Calculated properties

Task: estimate the r2SCAN result for Zr2HfO6 (Pbca, orthorhombic).
Answer: modulus of elasticity in shear 99 GPa and Young modulus 257 GPa

Q: What does r2SCAN give for a dilute Cu solute in MgTi4C3N2 (C2/m)?
A: The Cu solution energy E_sol is 2.77 eV, the Cu solution enthalpy at saturation is 2.88 eV, the V(cell with one Cu solute) − V(pristine cell) is 9.9 Å³ and the solution enthalpy difference (at saturation minus from the element) is 0.11 eV.

Task: estimate the r2SCAN result for MgDyCsSe3 (Cmcm, orthorhombic).
Answer: cell volume per atom 31.8 Å³/atom

Q: What does r2SCAN give for NbBiK2O6 (Fm-3m, cubic)?
A: The computed band-gap energy is 0.94 eV.

Q: What does r2SCAN+rVV10, averaged at 300 K give for GeAs2O7 (P21, monoclinic)?
A: The average effective mass of holes is 5.84 m₀.

Task: estimate the r2SCAN result for the (20-1) surface of NiTiScSi2 (C2/m, monoclinic) (no spin).
Answer: E_surf 1.59 J/m²

Q: What does HSE06 give for Be2MgS3 (Cmc21, orthorhombic)?
A: The computed direct band gap is 5.06 eV, the mass density is 2.30 g/cm³ and the formation energy ΔE_cp relative to the most competing phases is 39 meV/atom.

Q: What does r2SCAN+rVV10 give for AgAc3S2 (Cmcm, orthorhombic)?
A: The mass density is 8.01 g/cm³, the formation energy ΔE_cp relative to the most competing phases is 28 meV/atom, the energy of cohesion is 5.09 eV atom⁻¹ and the Fermi-level density of states is 0.61 per eV per atom.

Q: What does r2SCAN+rVV10 give for the (0001) surface of Na2BaBi3TcO13 (P-3)?
A: The electron affinity E_ea calculated with a semilocal XC functional is 6.85 eV and the ionisation potential from a semi-local functional is 8.68 eV.

Task: estimate the derived from a search for surface states (r2SCAN) result for Zn7MgO8 (P3m1, trigonal) (remark: may differ on a face or cut of like energy).
Answer: bulk bandgap retention at the surface with a semilocal functional 74 %

Q: What does r2SCAN give for the (110) surface of Ru3Ge4As3 (Im-3m, cubic)?
A: The ΔE_ads of undissociated H2 at the r²SCAN level is -0.46 eV.

Task: estimate the PBEsol result for PtSi15O32 (C2/m, monoclinic).
Answer: enthalpy of formation -2.62 eV atom⁻¹

Task: estimate the r2SCAN result for the (11-26) surface of Ti3Ac4O12 (R-3, rhombohedral).
Answer: E_surf 1.17 J/m²

Q: What does r2SCAN give for Pd17La2Sr5 (P-3m1, trigonal)?
A: The total magnetic moment per atom is 0.00 Bohr magnetons per atom.

Task: estimate the r2SCAN result for WTi3Sc4N8 (Pmmn, orthorhombic).
Answer: modulus of elasticity in shear 196 GPa and Young modulus 474 GPa

Task: estimate the r2SCAN result for the (30-31) surface of Ir3TbB2 (P6/mmm, hexagonal).
Answer: E_surf 2.14 J/m²